Calculated properties

- Pd/Rh(100) (T = 570 K, F = 70 ML/s): PBE hop and exchange barriers with kinetic Monte Carlo fraction of atoms incorporated into the seed layer by exchange 0.0 %
- (001) tetragonal CsCo₂P₂ surface in I4/mmm, alternative termination, non-spin-polarized: r2SCAN+rVV10 surface energy γ 0.88 J/m2
- cubic TiPt₂Zn in Fm3̄m: DFT (r2SCAN) total magnetic moment per atom 0.00 μB per atom
- ZnTe, doped with 10^17.5 cm⁻³ Cu, grown at 320 °C with anion share 1: VASP (PBEsol) (remark: an upper limit) log10 of the compensating charge density in cm⁻³ 12
- TiGeTe in P4/nmm: DFT (r2SCAN) mean atomic volume 21.7 Å³/atom
- (0001) hexagonal CsLi₂Pt₆ surface in P6̄2m, same orientation, cut at a different position: DFT (PBE) surface energy γ 0.56 J/m2
- (0001) rhombohedral MgAl₂Se₂S₂ surface in R3̄m: r2SCAN+rVV10 ionization energy 6.61 eV
- Pb2InBr5 in I4/mcm, interstitial H: the study of a defect (r2SCAN+rVV10, against HSE06's band edges) defect formation energy E_f (E_F at midgap, most favorable chemical potentials) 1.74 eV
- tetragonal BaWS₄ in I4̄: DD-r2SCANH with spin-orbit coupling DD-r²SCANH direct–fundamental gap difference E_g,dir − E_g 0.34 eV
- monoclinic KBF₄ in P2₁/m: DFT (r2SCAN) formation energy from the elements -3.24 eV atom⁻¹; vs measured: KBF4 (Pnma): formation enthalpy -1882 kJ/mol (298 K)
- trigonal SrGe₂: DFT (PBE) calculated band gap 0.00 eV
- Br–Si–NH–Si–CN dimer at ε = +0.5%: Quantum ESPRESSO (PBE, equivalent core) ΔBE(N 1s) -1.36 eV, Si 2p binding energy shift of the left atom 1.08 eV, Si 2p core-level shift of the right atom 1.15 eV
- triclinic BeAl₄B₂O₁₀ in P1̄: DFT (r2SCAN) mass per unit volume 3.75 g/cm^3, E_hull (compound itself excluded from the hull) 71 meV atom⁻¹, cohesive energy E_c 6.47 eV atom⁻¹
- orthorhombic LuPdAl₂ in Cmcm: DFT (PBEsol) mean atomic volume 17.9 Å³/atom
- (001) monoclinic TlAg₂AuTe₂ surface in C2/m: r2SCAN+rVV10 ionization energy 3.90 eV
- (11̄0) triclinic ZnMo₆S₈ surface in P1: DFT (r2SCAN) surface energy γ 0.53 J/m2